Computed values

(100)-oriented Y$_{2}$La$_{2}$Ge$_{2}$O surface (space group I4/mmm, tetragonal), 9.1 Å film; hybrid DFT (HSE06) (remark: doubtful: it includes the strain energy of another functional's geometry); γ$_{surf}$ 1.03 J/m²
Zr8Sn (space group I4/mmm); MACE-MPA-0 (machine-learned potential); G$_{Hill}$ 28.56 GPa; aggregate Young's modulus Y (VRH) 77.83 GPa; C11 128.3 GPa; C12 61.26 GPa; C13 90.10 GPa; C33 114.1 GPa